Computed values

- amorphous In-Ga-Zn-O (In:Ga:Zn = 2:1:1), O vacancy (charge +1): r2SCAN (remark: not checked against measurements; a learned potential made the glass; such forms are almost never the stable ones; some sites may ionize in a larger cell) site-averaged root-mean-square width of the overall ESR hyperfine envelope from In, Ga and H nuclei (25 sites) 215.2 mT, rms width of the whole ESR spectrum from In, Ga and H hyperfine splittings (smallest of 25 sites) 50.3 mT, square root of the second central moment of the full In, Ga and H EPR hyperfine pattern, maximum over 25 sites 417.6 mT, 1σ spread among 25 sites in the standard deviation of the whole electron spin resonance pattern due to indium, gallium and hydrogen hyperfine splittings 115.8 mT
- fluorinated wurtzite ZnO(0001), with 5.6 bridging F per nm², recoil ejection of Zn from the surface, kick along the outward normal to Zn, 3 Zn-O and 2 Zn-F bonds to the surface, 1.10 Å below the highest atom, 1.08 nm² cell at 0 K: r²SCAN molecular dynamics (remark: not checked against measurements; may be off, as the trajectory didn't conserve energy well; it passes close to another atom; from the kinematics of one elastic head-on hit from behind, so not a sputtering threshold) minimum incident He ion energy to reach the recoil threshold 26.1 eV, minimum incident Ne ion energy to reach the recoil threshold 7.88 eV, minimum incident Ar ion energy to reach the recoil threshold 6.03 eV, minimum incident Kr ion energy to reach the recoil threshold 5.77 eV, minimum incident Xe ion energy to reach the recoil threshold 6.40 eV, min. e-beam energy for threshold recoil 148 keV
- hydroxylated α-Al2O3(0001) (15.3 bridging OH/nm²), C atom (in a molecule with no bond to the surface; bonded to H and 2 C; one of 5 alike) of intact adsorbed aniline, adsorbed at an areal density of 0.73/nm²: PBEsol ΔSCF on r²SCAN+rVV10 geometries (remark: not checked against measurements) C 1s binding energy shift referenced to the C bonded to H and 2 C in gas-phase C6H5NH2, average of 5 such atoms -0.56 eV
- zircon (ZrSiO4), pair made of a La substitutional on Zr and a La substitutional on Zr (La_Zr–La_Zr), charge -1, spin 1/2, about Cs symmetry, nucleus: Zr with 8 O at 2.08 to 2.32 Å, 4.53 Å from the atom with the most spin: PBEsol on HSE06 geometries (remark: the isotropic part lacks core polarization) ⁹¹Zr dipolar hyperfine term T (A∥ = a_iso + 2T) -2.60 MHz
- single Mn atom adsorbed on Ag(100): RPBE (remark: the same calculation in r2SCAN+rVV10 missed its lab check on metal adatoms) adatom adsorption energy, E_ads = E(slab+atom) − E(slab) − E(atom) -1.707 eV
- (CH3)3CNH2 adsorbed on Mo(110) precovered with 1.1 PhMe per nm², 1.75 nm² surface supercell: rev-vdW-DF2 (remark: this method missed its lab check on clean surfaces; the clean surface's cell may differ in width) adsorption energy penalty vs. the clean surface (positive = weaker binding) 0.14 eV
- cobalt monoaluminide (Pm-3m, #221), P interstitial defect (P_i), most stable position, P coordination: 4 Co + 4 Al, P precursor: PH3, by-product: H2: r2SCAN (remark: not checked against measurements; run without spin, though r2SCAN would give the crystal moments; the small cell strains the interstitial, raising its energy) solution energy without ZPE correction 6.34 eV, solution energy E_sol including zero-point energy 6.19 eV
- zinc-blende gallium monoarsenide (F-43m, #216), pair made of a H interstitial defect and a N substitutional on As (H_i–N_As), charge 0, C3v symmetry, atom: the defect's N, with 1 H and 3 Ga as neighbours: r2SCAN highest local vibrational mode (LVM) frequency with only this atom allowed to move 836 cm-1, ν̃_E (intermediate-stiffness axis, all other atoms fixed) 475 cm-1, lowest principal Einstein frequency of the atom with the rest of the lattice held fixed 475 cm-1
- hydrogen transfer to the surface (SiH4* → SiH3* + H*) on Si-terminated C54-TiSi2(111) with an initial F adatom density of 15.4 nm⁻², 1.36 nm² surface supercell: harmonic transition-state theory on rev-vdW-DF2 (remark: this method missed its lab check on clean surfaces' barriers; the surface itself rearranges; the layer rearranges into a lower form than its reference; the layer has a lower arrangement that the search missed; counts from the reactant's rearranged layer; may include a further rebuilding of the surface; the barrier may be too low, as DFT didn't follow the whole path) log10 of the forward rate coefficient in s⁻¹ at 200 °C -3.0, log10 of the forward rate coefficient in s⁻¹ at 300 °C -0.5, log10 of the forward rate coefficient in s⁻¹ at 400 °C 1.2
- interstitial C at the coincidence interface of B20 CoSi(001) with TiN(001), 1 solute per 0.77 nm², 4:9 surface unit cell match, twist angle 0°, TiN strain -2.4% and -2.4%: PBEsol (remark: the same calculation in r2SCAN missed its lab check; an idealized interface, with no sites tried inside the TiN; the interface was relaxed in a higher electronic state) effect of solute on work of separation, per solute atom, Rice-Wang (positive = cohesion-enhancing, negative = embrittling), CoSi-side fracture surface carrying the solute 0.55 eV
- reaction Rh(EtCp)(chd)* + O* → Rh(cyclo[C(CHCH3)CHCHCHCH])(chd)* + OH* on Rh(100), chd: 1,3-cyclohexadiene: harmonic transition-state theory on RPBE//rev-vdW-DF2 log10 k_fwd (s⁻¹ per site, unit coverages) at 200 °C 5.4, log10 k_fwd (s⁻¹ per site, unit coverages) at 300 °C 6.7, log10 k_fwd (s⁻¹ per site, unit coverages) at 400 °C 7.6
- clean Co(0001), reaction SiH2* → SiH* + H* (further dissociation; following SiH4 → SiH3* + H* and then SiH3* → SiH2* + H*; the grafted Si is bonded to three Co of the surface), surface cell area 0.84 nm²: r²SCAN+rVV10 ZPVE correction to the activation barrier -0.05 eV, ZPE correction to the reaction energy 0.00 eV
- reaction SiF3-SiH2F + H2O (Si-Si cleavage, aqueous, Si cluster model), model with 3 extra explicit waters, reacting associatively in pure water: ωB97M-V/SMD//B3LYP-D4 (remark: this method missed its lab check) activation free energy at 25 °C (largest rise from the reactants or any earlier minimum) 79.7 kJ mol⁻¹, decadic logarithm of the Eyring–Polanyi rate per bond in s⁻¹ at 25 °C in neat water -1.2
- BN (F-43m), O on N's site next to Si on B's site, in its lowest form at each charge: HSE06 (remark: the pair may not be bound; not checked against measurements) (+2/0) charge transition level above the VBM at -1.5% hydrostatic volume change 3.973 eV, (+2/0) charge transition level above the VBM at +1.5% hydrostatic volume change 3.927 eV, charge transition level ε(+2/0) relative to the VBM at -2% biaxial strain in the (001) plane, most favorable defect orientation 3.647 eV, charge transition level ε(+2/0) relative to the VBM at +2% biaxial strain in the (001) plane, most favorable defect orientation 3.613 eV, (+2/0) charge transition level above the VBM at -1% strain under uniaxial stress along [110], most favorable defect orientation 3.820 eV, (+2/0) charge transition level above the VBM at +1% strain under uniaxial stress along [110], most favorable defect orientation 3.832 eV
- the reaction HI* → H* + I* on Al-terminated θ-CuAl2(001) precovered with 6.8 I per nm², 1.46 nm² cell: rev-vdW-DF2 (remark: the surface itself rearranges; the barrier may be too low, as DFT didn't follow the whole path) breaking I-H bond distance at the TS 2.10 Å, transition-state imaginary-mode wavenumber with immobile slab atoms, sign dropped 571 cm-1, Bader charge on the adsorbate in the transition state (net) -0.64 e, ZPVE correction to the forward barrier height -0.07 eV
- vitreous Al2SiO5, reaction Si-O + H2 → Si-H + H-O of one molecule with one Si-O bond, one typical bond, r = 1.61 Å, θ(Si–O–Si) = 144°, nearest neighbors of attacked Si: 4 O, of leaving O: 2 Si: PBE0-D3(BJ) on r²SCAN+rVV10 geometries (remark: the same calculation in r2SCAN+rVV10 missed its lab check on reaction energies; a learned potential made the glass; the search is unsure in glasses with a metal) ΔEr with respect to the isolated gas molecule and the empty glass host (exothermic if < 0) 1.46 eV